DFT results

Within PBEsol, a Pd substitutional on Ni in hexagonal intermetallic TaNi in P63/mmc (1 in 18) is found to have a N(E) within ~0.4 eV of EF of 1.082 states/eV per atom.
Pd substituting for Pt (next to 8 Fe, 1 Ni and 3 Pt) in Fe3Co2Pt4Ni in Pmm2 (1 in 16) was studied in PBEsol, where its N(E) within ~0.4 eV of EF equals 0.958 states/eV per atom, its spin polarization P close to the Fermi level equals -46.13 %, its M_tot per cell equals 56.55 μ_B and its maximum spin magnetic moment on a single atom equals 2.900 μ_B.
Within optPBE-vdW, a Mo substitutional on Sn in L12 Pt3Sn in Pm-3m (1 in 8) is found to have a N(E) within ~0.4 eV of EF of 0.530 states/eV per atom, a spin polarization P close to the Fermi level of 11.77 %, a M_tot per cell of 1.159 μ_B and a maximum spin magnetic moment on a single atom of 0.736 μ_B.
Within HSEsol, Au2Al in Pnma is found to have a N(E) within ~0.4 eV of EF of 0.193 states/eV per atom.
Within PBEsol, orthorhombic Pu2RuOsB8 (plutonium ruthenium osmium boride) in Amm2 (remark: not the ground state) is found to have a N(E) within ~0.4 eV of EF of 0.863 states/eV per atom, a spin polarization P close to the Fermi level of 70.19 %, a maximum spin magnetic moment on a single atom of 4.117 μ_B and a ΔE_mix vs. Cmmm PuOsB4 and Cmmm PuRuB4 of -1.298 meV atom⁻¹.
A neutral O vacancy defect (next to 3 Hf and 3 Zr) in rhombohedral ordered Hf0.75Zr2.25O in R32 (32-atom cell) was studied in N12, where its N(E) within ~0.4 eV of EF equals 0.683 states/eV per atom.
A neutral S vacancy (site 8 of 10) in TiSn3NbS10 in P3m1 (45-atom cell) was studied in HSEsol, where its N(E) within ~0.4 eV of EF equals 0.246 states/eV per atom.
tetragonal Y4MnRe5Ni2Si8 in I-42m was studied in r2SCAN, where its N(E) within ~0.4 eV of EF equals 0.562 states/eV per atom, its spin polarization P close to the Fermi level equals -4.29 %, its maximum spin magnetic moment on a single atom equals 3.172 μ_B and its ΔE_mix vs. P-4m2 Y2Mn3NiSi4 and P-4m2 Y2Re3NiSi4 equals -11.22 meV atom⁻¹.